Computed values

Compound  Theory  Metal–substrate distance [angstrom]
Pt(001) coating on HfO₂(1̄11) (baddeleyite structure)  r²SCAN+rVV10  1.58
Pb(001) coating on LaScO₃(100) (orthorhombic perovskite structure)  r²SCAN+rVV10  2.48
Ni(001) coating on Al₂O₃(0001) (corundum structure)  r²SCAN+rVV10  1.76
Ag(111) coating on Sr-terminated SrSnO₃(010) (orthorhombic perovskite structure)  r²SCAN+rVV10  2.75
Co(0001) coating on TiO₂(110) (rutile structure)  r²SCAN+rVV10  1.55
Na(110) coating on Sc₂O₃(110) (bixbyite structure)  r²SCAN+rVV10  2.15
Pt(111) coating on Al₂O₃(112̄0) (corundum structure)  r²SCAN+rVV10  2.00
Mo(110) coating on PtSi(210) (MnP structure)  r²SCAN+rVV10  2.05
TiAl(101) coating on C(111) (diamond structure)  r²SCAN+rVV10  1.85
Ti(0001) coating on YPO₄(100) (zircon structure)  r²SCAN+rVV10  1.79
Os(0001) coating on Ti-terminated PbTiO₃(100) (tetragonal perovskite structure)  r²SCAN+rVV10  2.10
Pd(111) coating on LaGaO₃(120) (orthorhombic perovskite structure)  r²SCAN+rVV10  1.85
Ir(001) coating on MgO(110) (rock salt structure)  r²SCAN+rVV10  2.18
NiAl(110) coating on HfC(110) (rock salt structure)  r²SCAN+rVV10  2.07
Ir(001) coating on Bi₂O₃(1̄01) (bismite structure)  r²SCAN+rVV10  2.05
Pt(001) coating on TiO₂(101) (rutile structure)  r²SCAN+rVV10  1.64